DFT results

Compound; Symmetry; Method; Static dielectric constant
monoclinic Cl₆Cs₂FrI₃; C2/m, no. 12; DFT (r2SCAN); 7.6